DFT results

a-SiO2 with an OH site density of 4.1 sites/nm², reaction O-[C3H9Si]* + Ru(EtCp)2 → O-Ru(EtCp)* + [C3H9Si]EtCp (Ru(EtCp)2 = bis(ethylcyclopentadienyl)ruthenium) at a full inhibitor layer of (dimethylamino)trimethylsilane (bound by SiMe3(NMe2) + H* → SiC3H9* + C2H7N; 2.8 per nm²), less one molecule per cell,, lateral cell area 1.45 nm², under 10 Pa of gas by transition-state theory on rev-vdW-DF2//r2SCAN+rVV10 (remark: not checked against measurements; a higher saddle may lie on the way; from a constrained structure, not a true saddle; one patch of a glass that a learned potential made; the slab has a lower form; with estimated vibrations) -> log10[k(250 °C)/s⁻¹] for the adsorbed precursor state reacting -27.2